Calculated properties

CdN2 (I4/mmm) by PBEsol => theoretical smallest direct gap 3.268 eV